DFT results

- InCuSn (I4/mmm, no. 139): PBE+D3(BJ) (remark: doubtful: it includes the strain energy of another functional's geometry) formation energy from the elements 0.10 eV/atom
- ordered W0.5Mo1.5IrPt (Pmm2, no. 25): PET-OMat-S (machine-learned potential) formation energy from the elements -0.33 eV/atom